| compound | space group | system | theory | remark | calculated minimum direct band gap [eV] | experiment |
|---|---|---|---|---|---|---|
| lithium aluminum disulfide | No. 160 | - | PBE+D4 | - | 1.519 | - |
| PbSnSeTe | No. 160 | (11-20) face, 6.6 Å thick layer | HSEsol | - | 0.902 | - |
| In2AsP | No. 156 | (11-20) face, 6.3 Å thick layer | DFT-LDA | - | 1.329 | - |
| ScIn2AlN4 | - | (010) film, thickness ≈ 8 Å, indices referred to the ordered cell, As substituted for the outermost N | DFT (PBE) | - | 1.102 | - |
| B2NP | No. 160 | - | HSE06@PBE | - | 2.296 | - |
| Ca4PSbO | No. 107 | (1 0 0) face, 4.5 Å thick layer | DFT-LDA | - | 1.664 | - |
| lanthanum(III) hydride | No. 225 | - | r2SCAN meta-GGA | doubtful: the gap is so narrow that the bands may be crossed or inverted | 0.273 | optical gap = 1.87 eV |
| GeSiO4 | C2221 | (110) surface, 5.0 Å film | PBE0@PBE | - | 7.167 | - |
| cubic gallium(III) nitride | - | (1 1 0) face, 8.0 Å thick layer | HSE06@PBE | - | 2.641 | bulk GaN (zincblende, F-43m): band gap = 3.3 eV (0 K, direct) |
| Ge2STe | Cm | (010) surface, 8.0 Å film | TPSS | - | 0.906 | - |
| CaCl2 | Fm-3m | (111) surface, 7.6 Å film | SCAN | - | 5.883 | bulk CaCl2 (Pnnm): band gap = 10.5 eV (single crystal, XPS and quantum yield) |
| karrooite (magnesium dititanate) | No. 63 | (0 0 1) face, 15.2 Å thick layer | GLLB-SC | - | 4.772 | bulk MgTi2O5 (pseudobrookite, Cmcm): band gap = 3.4 eV |
| indium sesquioxide | - | (0001) film, ~10 Å thick | PBE0@PBE | - | 3.397 | - |
| CdHgS2 | No. 31 | (1 0 0) face, 8.3 Å thick layer | RPBE | - | 1.516 | - |
| ZrSSe | P-3m1 | sheet, 3 layers | PBE+D3(BJ) | - | 1.178 | - |
| beta-Ge3N4 | P63/m | (0001) surface, 4.7 Å film | DFT (PBE) | - | 0.399 | - |